Calculated properties

PdAgZnCd (space group #216)
functional: r²SCAN+SOC
DOS near E$_F$ (about ±0.2 eV): 0.297 states/eV per atom
Fermi velocity averaged over the Fermi surface: 12.41 10⁵ m/s

SnTiSSe$_3$ (space group #6)
functional: rVV10
DOS near E$_F$ (about ±0.2 eV): 0.285 states/eV per atom
Voigt–Reuss–Hill shear modulus: 14.36 GPa
E$_{VRH}$: 37.04 GPa
Poisson's ratio (Voigt–Reuss–Hill average): 0.290

Mo$_4$Co$_3$Ir (space group #25), at 6 GPa
functional: LDA
DOS near E$_F$ (about ±0.2 eV): 0.919 states/eV per atom

Ni$_3$Au$_2$AgGe$_2$ (space group #38)
functional: PBEsol
DOS near E$_F$ (about ±0.2 eV): 0.521 states/eV per atom

Cu$_2$InBi (space group #99), on the lattice of Ni2InBi
functional: optPBE-vdW
DOS near E$_F$ (about ±0.2 eV): 0.350 states/eV per atom
Fermi velocity averaged over the Fermi surface: 9.481 10⁵ m/s

Hf$_3$CdC (space group #63), on the lattice of Hf3AlC
functional: HSE06
DOS near E$_F$ (about ±0.2 eV): 0.372 states/eV per atom

Sr$_2$Pt$_4$AgSb$_3$ (space group #115), -4.5% uniaxial strain along [001]
functional: r2SCAN
DOS near E$_F$ (about ±0.2 eV): 0.362 states/eV per atom
uniaxial normal stress (compression negative): -3.234 GPa

LiZrCu4 (space group F-43m)
functional: r2SCAN
DOS near E$_F$ (about ±0.2 eV): 0.548 states/eV per atom

CaIr$_2$In$_2$ (space group #139), started as I4/mmm
functional: r2SCAN
DOS near E$_F$ (about ±0.2 eV): 0.414 states/eV per atom
E − E(Fmmm): 1.78 meV atom⁻¹

Hf3IrAu2Al3 (space group P-62m), at 12 GPa
functional: PBEsol
DOS near E$_F$ (about ±0.2 eV): 0.453 states/eV per atom

TaRuCoPt (space group #47)
functional: WC+SOC
DOS near E$_F$ (about ±0.2 eV): 0.683 states/eV per atom
Fermi velocity averaged over the Fermi surface: 3.700 10⁵ m/s

Sc$_4$GeTe$_3$ (space group #221), +2% biaxial strain in the (001) plane
functional: WC
DOS near E$_F$ (about ±0.2 eV): 0.479 states/eV per atom
strain energy: 10.49 meV atom⁻¹
mean biaxial stress (tension positive): 3.293 GPa

V$_2$WSi$_6$ (space group #21), +2% uniaxial strain along [001], other dimensions held
functional: r²SCAN+SOC
DOS near E$_F$ (about ±0.2 eV): 0.470 states/eV per atom
strain energy: 7.251 meV atom⁻¹
uniaxial normal stress (compression negative): 8.556 GPa

Pd$_3$Au$_2$Ga$_2$ (space group #12), -3% uniaxial strain along [001]
functional: HSE12s
remark: doubtful: the cells may differ in a second way, such as a distortion that only some of them made, so their differences needn't come from the stated change
DOS near E$_F$ (about ±0.2 eV): 0.265 states/eV per atom
strain energy: -0.447 meV atom⁻¹
uniaxial normal stress (compression negative): -1.664 GPa

Ag$_7$Ge (space group #225), -0.5% biaxial strain in the (001) plane
functional: LDA
DOS near E$_F$ (about ±0.2 eV): 0.284 states/eV per atom

orthorhombic chromium monoboride
functional: rev-vdW-DF2
DOS near E$_F$ (about ±0.2 eV): 0.677 states/eV per atom
Fermi velocity averaged over the Fermi surface: 3.337 10⁵ m/s